Computed values

We ran r²SCAN+U on Br8 Ga2 Sr1 U1 (#10) and found that its formation enthalpy is -1.43 eV atom⁻¹.

We ran r²SCAN on La2 Mg1 Ni9 (#160) and found that its formation enthalpy is -0.23 eV atom⁻¹.

When Ca2 Ge4 Ir3 Pd1 (#115) is calculated with r²SCAN, the formation enthalpy is -0.68 eV atom⁻¹.

When B1 Co1 Li1 O3 (#2) is calculated with r²SCAN+U, the formation enthalpy is -2.17 eV atom⁻¹.

When Ti2FeB2 (P4/mbm) is calculated with r²SCAN, the formation enthalpy is -0.74 eV atom⁻¹.

We ran r²SCAN on Ag1 Au3 In4 La2 (#115) and found that its formation enthalpy is -0.62 eV atom⁻¹.

We ran r²SCAN on Ga1 Ru1 Sc1 Zr1 (#99) and found that its formation enthalpy is -0.67 eV atom⁻¹.

When Zr6CuTe2 (P-62m) is calculated with r²SCAN, the formation enthalpy is -0.59 eV atom⁻¹.

We ran r²SCAN on Cl3 O10 Te2 Y5 (#12) and found that its formation enthalpy is -2.91 eV atom⁻¹.

When Al5 Nb2 Zr1 (#139) is calculated with r²SCAN, the formation enthalpy is -0.46 eV atom⁻¹.

When Nb1 W4 Zr1 (#216) is calculated with r²SCAN, the formation enthalpy is -0.03 eV atom⁻¹.

When C1 Ga1 Mn1 Mo1 (#186) is calculated with r²SCAN, the formation enthalpy is -0.14 eV atom⁻¹.